Al₂Ag₂La (I4/mmm), P = 1.5 GPa; r²SCAN (remark: without LO-TO splitting); maximum zone-center phonon frequency (no LO-TO splitting) 347 cm-1